Simulation summary

[r2SCAN+rVV10] film of cubic InAs(110) on tetragonal InGaAs2(100) [zincblende (110)], lattice match 3: work of separation = 0.80 J/m², shortest distance across = 2.45 Å, interface dipole = -0.20 eV
[r2SCAN+rVV10 with HSE06 band edges] monolayer PbI2 on Td-WTe2 (remark: this method failed a lab check: a barrier's change between two contacts, against spectra): hole barrier = 2.174 eV
[r2SCAN with HSE06 band edges] TaC on AlN(10-10) (remark: this method failed its lab check): electron barrier = 2.52 eV, hole barrier = 3.08 eV
[DFT-HSE06] Se substituting for Si at the NiSi2(001)/Si(001) interface, 1.69×10¹⁴ per cm² (remark: a lone dopant may differ; an idealized interface; the same calculation in r2SCAN failed its lab check): energy relative to the main interface site (in place of Si, in the interior of Si) = 0.67 eV, energy relative to the main interface site (in place of Si, in the third atomic layer of Si) = 0.35 eV, energy relative to the main interface site (in place of Si, in the interface) = 0.27 eV, energy relative to the main interface site (in place of Si, in the second atomic layer of NiSi2) = 0.00 eV, energy relative to the main interface site (in place of Si, in the interior of NiSi2) = 0.77 eV